Simulation summary

Calculations on Y5RhAu4 (space group P4/mmm) with r²SCAN+D3(BJ)+SOC yield an average DOS within approximately ±0.2 eV of the Fermi level of 0.551 states/eV per atom. Calculations on the NbTa2(10-10) surface (space group P-3m1) (slab thickness = 4.0 Å) with r2SCAN meta-GGA yield an average DOS within approximately ±0.2 eV of the Fermi level of 1.582 states/eV per atom. Calculations on the Hf3N(11-20) surface (space group P6322) (slab thickness = 5.5 Å) with optPBE-vdW yield an average DOS within approximately ±0.2 eV of the Fermi level of 0.976 states/eV per atom. Calculations on the AlFe3Si2(110) surface (space group P4/mmm) (slab thickness = 5.8 Å) with r2SCAN meta-GGA (remark: doubtful) yield an average DOS within approximately ±0.2 eV of the Fermi level of 0.568 states/eV per atom, a spin polarization near E_F of -56.99 % and a largest atomic spin magnetic moment of 2.454 μB. Calculations on B2W3 (space group P4/mbm) with DFT (PBEsol) yield an average DOS within approximately ±0.2 eV of the Fermi level of 0.403 states/eV per atom, an isotropic shear modulus μ (Hill approximation) of 191.2 GPa, an aggregate Young's modulus Y (VRH) of 485.3 GPa, an elastic modulus C11 of 602.6 GPa, an elastic modulus C12 of 196.8 GPa and an elastic modulus C13 of 250.9 GPa. Calculations on Co2Ge2Lu (space group I4/mmm) with MS-B86bl yield an average DOS within approximately ±0.2 eV of the Fermi level of 0.413 states/eV per atom. Calculations on PtRh4 (space group I4/m) with r²SCAN+SOC yield an average DOS within approximately ±0.2 eV of the Fermi level of 1.353 states/eV per atom. Calculations on the SnTa5(010) surface (space group Cmmm) (slab thickness = 13.7 Å) with DFT (PBEsol) yield an average DOS within approximately ±0.2 eV of the Fermi level of 0.969 states/eV per atom. Calculations on MoRu3V2 (space group P4/mmm) with HSE06 hybrid DFT yield an average DOS within approximately ±0.2 eV of the Fermi level of 0.759 states/eV per atom. With HISS, we obtain for the AuPt5(110) surface (space group P4/mmm) (slab thickness = 5.9 Å) (remark: doubtful) an average DOS within approximately ±0.2 eV of the Fermi level of 0.712 states/eV per atom. Calculations on the Co4NiPt5(110) surface (space group P4/mmm) (slab thickness = 7.5 Å) with GAM yield an average DOS within approximately ±0.2 eV of the Fermi level of 1.479 states/eV per atom, a spin polarization near E_F of -77.69 % and a largest atomic spin magnetic moment of 2.172 μB. With LDA (VWN), we obtain for LaSeSn (space group P4/nmm) an average DOS within approximately ±0.2 eV of the Fermi level of 0.505 states/eV per atom. With r2SCAN meta-GGA, we obtain for a (010) film of TiRh2 (about 8 Å thick) an average DOS within approximately ±0.2 eV of the Fermi level of 0.738 states/eV per atom. Calculations on AuIn2NiPd (space group P3m1) with HISS yield an average DOS within approximately ±0.2 eV of the Fermi level of 0.312 states/eV per atom. Calculations on the Nb2Rh3Zn(110) surface (space group P4/mmm) (slab thickness = 6.1 Å) with HISS yield an average DOS within approximately ±0.2 eV of the Fermi level of 0.588 states/eV per atom. Calculations on the In4La5Sr(110) surface (space group P4/mmm) (slab thickness = 5.5 Å) with r²SCAN+D3(BJ)-ATM+SOC yield an average DOS within approximately ±0.2 eV of the Fermi level of 0.960 states/eV per atom.